First-principles data

Task: estimate the r2SCAN meta-GGA result for Ir₂Ga₅ (space group C2/c, #15).
Answer: electric field gradient Vzz at Ir -11.6 ×10²¹ V/m², Ir-site field-gradient asymmetry parameter 0.57, magnitude of CQ(Ir) 229 MHz and max. NQR freq. (Ir) 120 MHz

Task: estimate the r2SCAN meta-GGA result for Mg₅Pt₂Ag (space group Pbam, #55).
Answer: electric field gradient Vzz at Pt 3.61 ×10²¹ V/m², Pt-site field-gradient asymmetry parameter 0.25 and Ag-site field-gradient asymmetry parameter 0.81

Q: What does r2SCAN meta-GGA give for YbPt (space group Pnma, #62)?
A: The electric field gradient Vzz at Pt is 14.5 ×10²¹ V/m² and the Pt-site field-gradient asymmetry parameter is 0.42.

Q: What does r2SCAN meta-GGA give for CaIr₄In₂Ge₄ (space group I4̄2m, #121)?
A: The electric field gradient Vzz at Ir is -15.8 ×10²¹ V/m² and the Ir-site field-gradient asymmetry parameter is 0.39.